Calculated properties

With rev-vdW-DF2, we obtain for Mg$_2$PdAu$_6$ (C2/m) a density of electronic states g(E) within roughly 0.2 eV on either side of the Fermi level of 0.286 states/eV per atom. With PBEsol, we obtain for a (001)-oriented surface of PdAg$_2$ (Pnma) (9.1 Å thin film) a density of electronic states g(E) within roughly 0.2 eV on either side of the Fermi level of 0.350 states/eV per atom.